Simulation summary

Compound & Space group & Method & Remark & Electron effective mass [m_e] \\
\hline
C4H6Te2 & Fdd2, #43 & PBEsol+D3(BJ) & doubtful & 3.30 \\